First-principles data

Formula  Space group  Theory  r2SCAN band gap without spin-orbit coupling [eV]
RbBrF2  R-3m  r2SCAN  3.41
InIBr2  C2/m  r2SCAN  2.45